Computed values

Formula & Symmetry & Method & Result \\
\hline
Ba2Sr4Ca3 & Fmmm & DFT (r2SCAN) & field gradient Vzz (Ba) 1.70 ×10²¹ V/m²; field gradient's asymmetry (Ba) 0.60; quadrupole coupling size (Ba) 9.71 MHz; highest NQR line (Ba) 5.14 MHz; field gradient Vzz (Sr) 1.66 ×10²¹ V/m²; field gradient's asymmetry (Sr) 0.39 \\
β-Al$_{2}$TiO$_{5}$ & - & DFT (r2SCAN) & field gradient Vzz (Al) 1.89 ×10²¹ V/m²; field gradient's asymmetry (Al) 0.69; quadrupole coupling size (Al) 6.68 MHz; highest NQR line (Al) 1.86 MHz; field gradient Vzz (Ti) 1.87 ×10²¹ V/m²; field gradient's asymmetry (Ti) 0.47 \\